We ran PBEsol on rescaled r2SCAN geometries on an unsupported (100) film with a thickness of 1.31 nm, made of cobalt silicide (CoSi) in P213 (24 atomic layers, both faces Co/Si-terminated and cut 0.87 Å above the next Co/Si layer, 300 K, current along the more conductive in-plane <100> axis) (remark: not checked against measurements; functionals differ widely on its moments) and found that its ballistic conductance per width (Fermi level shifted by -0.2 eV) is 4.85 G₀/nm, its ballistic conductance per width (Fermi level shifted by -0.1 eV) is 4.35 G₀/nm, its ballistic conductance per width (Fermi level shifted by +0.1 eV) is 4.96 G₀/nm and its ballistic conductance per width (Fermi level shifted by +0.2 eV) is 4.26 G₀/nm.
We ran HSE06 ΔSCF on r2SCAN geometries on N on Si's site next to Se on Si's site in diamond cubic Si in Fd-3m (charge +1, atom: Si with 1 N at 1.83 Å and 3 Si at 2.35 to 2.43 Å, 1.8 Å from the defect) (remark: such values missed their lab check; one k-point can split like atoms by about 0.3 eV; the frozen core may make Si's shifts 10 to 20% too large) and found that its core-level Si 2p binding-energy shift (relative to the perfect crystal) is 1.19 eV.
When the removal of one surface atom as Ni(g) on Br/NiSi(010) (coverage 14.2 atoms nm⁻², clean starting surface, Pnma cell with b shortest) (1.13 nm² cell) is calculated with rev-vdW-DF2//r2SCAN+rVV10 (remark: not checked against measurements; a rebuilt layer, which a real surface needn't reach; an upper bound; the starting surface has a lower form), the removal energy (at the easiest site found, with any ligands taken from the surface) is 5.21 eV.
We ran RPBE//rev-vdW-DF2 on SiHI2 adspecies on the Si termination of NiSi2(111) (remark: the same calculation in rev-vdW-DF2 missed its lab check) and found that its formation energy (against HI(g), SiH4(g) and H2(g)) is -1.54 eV.
When a Ga atom (bonded to 4 O; 3.82 Å from the defect) at an O vacancy (charge +2; the missing O was bonded to 2 In and 1 Ga; nearest metals In at 2.6 Å, In at 2.6 Å, Zn at 2.8 Å, In at 2.9 Å and Ga at 3.1 Å) in melt-quenched amorphous InGaZnO4 (quench rate 270 K/ps) is calculated with LAK on r2SCAN geometries (remark: such values missed their lab check; a learned potential made the glass), the quadrupole coupling C_Q of ⁷¹Ga is 18.3 MHz.
We ran transition-state theory on rev-vdW-DF2//r2SCAN+rVV10 on the reaction C4H10O3P* + H* → C4H10 + HO3P* at a full inhibitor layer of butylphosphonic acid (bound by BuPO3H2 + OH* → PC4H10O3* + H2O; 3.3 per nm²) on non-crystalline HfO2 with 6.7 surface OH groups per square nanometer (1.19 nm² cell) (remark: r2SCAN+rVV10 missed its lab check on layers' densities and losses; one patch of a glass that a learned potential made; other bonds change too; the loss may only thin the layer; with estimated vibrations) and found that its log10 of the net rate per site in s⁻¹, ignoring competing reactions (150 °C) is -24.7, its log10 of the net rate per site in s⁻¹, ignoring competing reactions (250 °C) is -17.3, its log10 of the net rate per site in s⁻¹, ignoring competing reactions (350 °C) is -12.3 and its log10 of the net rate per site in s⁻¹, ignoring competing reactions (450 °C) is -8.7.
We ran harmonic transition-state theory on rev-vdW-DF2 on the reaction Ru(chd)(CO)3* → Ru(CO)3* + chd* on Ru(10-15) (chd: 1,3-cyclohexadiene) (remark: this method missed its lab check on barriers; it probably has a faster way to split; DFT didn't follow the whole path) and found that its log10 of the forward rate constant in s⁻¹ (200 °C) is 5.8, its log10 of the forward rate constant in s⁻¹ (300 °C) is 7.2, its log10 of the forward rate constant in s⁻¹ (400 °C) is 8.1, its log10 of the backward rate constant in s⁻¹ (300 °C, per site at unit coverages) is -10.1 and its log10 of the reaction probability per collision from the gas (300 °C) is 0.0.
When gaseous MoCp(OMe) (name: (cyclopentadienyl)(methoxo)molybdenum) is calculated with binary-encounter-Bethe (BEB) theory on Hartree-Fock orbitals with an ωB97M-V threshold (remark: not checked against measurements; Hartree-Fock's electronic state may differ from DFT's), the electron-impact ionization rate coefficient (Maxwellian electrons, kT = 2 eV) is 1.4e-15 m³/s, the electron-impact ionization rate coefficient (Maxwellian electrons, kT = 3 eV) is 7.4e-15 m³/s, the electron-impact ionization rate coefficient (Maxwellian electrons, kT = 5 eV) is 3.6e-14 m³/s and the electron-impact ionization rate coefficient (Maxwellian electrons, kT = 10 eV) is 1.6e-13 m³/s.
When Ba (Im-3m) is measured, a = 5.025 Å (293 K). We ran r2SCAN meta-GGA on body-centered cubic Ba (remark: the structure isn't fully relaxed) and found that its lattice constant a is 5.070 Å.
When interstitial N in beta-Si3N4 in P63/m (net spin 1 μB at charge -2 and 0 μB at charge -3, in a metastable form at charge -2) is calculated with r2SCAN meta-GGA (remark: one charge is never the lowest (negative U); an unsure charge correction; this method missed its lab check), the transition level above valence band (-2/-3) is 1.48 eV and the transition level below conduction band (-2/-3) is 3.50 eV.
We ran PBE0-D3(BJ)//ωB97X-D3(BJ) on the gas-phase dissociative electron attachment e⁻ + GaMe2(iPr) → GaMe(iPr) + CH3⁻ (remark: not checked against measurements) and found that its thermochemical threshold energy at 0 K is 3.17 eV.
We ran ωB97M-V//ωB97X-D3(BJ) on the gas-phase dissociative electron attachment e⁻ + BCl(OiPr) → BCl + OiPr⁻ (remark: not checked against measurements) and found that its thermochemical threshold energy at 0 K is 2.38 eV.
When P substitution for Si at the Σ11 (113)[1-10] symmetric tilt GB in fluorite CoSi2 (substituting on the most open Si site, one solute atom per 0.94 nm²) is calculated with r2SCAN meta-GGA (remark: not checked against measurements), the segregation energy from a substitutional site in bulk CoSi2 (negative if bound) is 0.15 eV.
When perovskite SrTiO3 with 1 Mg for Sr in 8 formula units (stress-free, space group Amm2) is calculated with DFT (PBEsol) (remark: not checked against measurements), the lowest zone-center optical phonon (40-atom cell, no LO-TO splitting) is 62 cm-1 and the highest zone-center optical phonon (40-atom cell, no LO-TO splitting) is 821 cm-1.
We ran r2SCAN+rVV10 on one NO molecule in hydrogen-containing amorphous carbon (36 at.% H, cell formula C96H54) (at one cell's lowest site, centred 2.84 Å from the nearest atom of the undisturbed glass, closest contact N to H 2.58 Å) (remark: not checked against measurements; the glass is a bond-switching model; the search can miss sites where the gas takes an electron or reacts) and found that its solution energy (from the free gas, negative if bound) is -0.42 eV and its zero-point correction to the solution energy is 0.01 eV.
We ran r2SCAN meta-GGA on Ru on B's site in Al7BN8 in Cm (an ordered alloy) and found that its distance from the Ru atom to its nearest neighbour, N (charge +3) is 1.88 Å, its displacement of the Ru atom from the lattice site (charge +3) is 0.18 Å, its distance from the Ru atom to its nearest neighbour, N (charge +2) is 1.88 Å, its displacement of the Ru atom from the lattice site (charge +2) is 0.23 Å, its distance from the Ru atom to its nearest neighbour, N (charge +1) is 1.96 Å and its displacement of the Ru atom from the lattice site (charge +1) is 0.27 Å.
We ran ωB97X-D3(BJ) on gaseous ScHCl2 (name: dichlorohydridoscandium) and found that its Sc-H distance is 1.792 Å, its Sc-Cl distance (center to ligand) is 2.278 Å, its Cl-Sc-Cl angle is 126 degrees and its Cl-Sc-H angle is 117 degrees.
When the reaction Si(nPr)(OMe)3 → C6H15O3Si* + H* (by C-H scission; Si(nPr)(OMe)3 = trimethoxy(propyl)silane) on bare Pt(111) surface (1.07 nm² cell) is calculated with RPBE//r2SCAN+rVV10 (remark: not checked against measurements; its electronic state is in doubt), the reaction energy (from the separated reactants to the adsorbed products, with the surface annealed) is 1.08 eV.
We ran r2SCAN meta-GGA on complex of one oxygen vacancy and 2 hydrogen atoms near the a-Al2O3/a-SiO2 interface (2.1 Å into the amorphous Al2O3 from interface 1) (remark: one site in one model; an unsure charge correction; a lower structure may be missing; not checked against measurements) and found that its passivation reaction energy (negative if exothermic) exchanging atoms with H2 molecules (Fermi level at mid-gap of amorphous Al2O3) is 0.19 eV.
We ran r2SCAN+rVV10 on Ti substituting for Si at the coincidence interface of C54 TiSi2(001) with two sheets of graphene (substituting for Si 2.0 Å from the interface plane, one antisite atom per 0.59 nm², matched at 1:4 surface cells, rotated by 0.1°, graphene strained by -2.8% and -3.4%, with a the shortest axis and c the longest) (remark: not checked against measurements; an idealized interface, with no sites tried inside the graphene) and found that its segregation energy from a substitutional site in bulk TiSi2 (negative if bound) is -1.84 eV.
When a pair of neutral Sb and Os atoms in vacuum (lowest electronic state found, the interaction energy over the bare nuclei's repulsion) is calculated with scalar-relativistic r2SCAN (remark: not checked against measurements), the screening function (0.9 Å apart) is 0.00773 and the screening function (1 Å apart) is 0.00545.
We ran PBE0-D3(BJ)//ωB97X-D3(BJ) on gaseous NbFCl⁺ (triplet, cation of: chlorofluoroniobium) (remark: the singlet is spin-contaminated, so the true gap is probably about twice this) and found that its electronic energy of the singlet relative to the triplet is 0.29 eV.
We ran r2SCAN meta-GGA on an In atom (bonded to 5 O; 3.51 Å from the defect) at interstitial H (charge +1; as a hydroxyl; nearest metals In at 2.4 Å, In at 2.8 Å, Zn at 2.8 Å, In at 2.8 Å and In at 2.9 Å) in non-crystalline In–Ga–Zn oxide with [In]:[Ga]:[Zn] = 3:1:1 (remark: not checked against measurements; a learned potential made the glass; without the cell's charged background, about 0.2 eV higher per unit of positive charge; with the core hole its sign may differ) and found that its initial-state In 1s binding-energy shift (relative to its element's mean in the defect-free film) is 0.46 eV and its initial-state In 1s binding-energy shift (relative to the same atom without the defect) is 0.00 eV.
We ran ωB97M-V/SMD//B3LYP-D4 with no outer waters on the aqueous species Pb(NH3)(OH)(H2O)2⁺ (distorted seesaw, singlet) and found that its HOMO energy is -9.762 eV, its LUMO energy (may be a diffuse state) is 0.689 eV, its continuum solvation energy is -328.9 kJ/mol and its dipole moment (about the center of mass) is 5.51 D.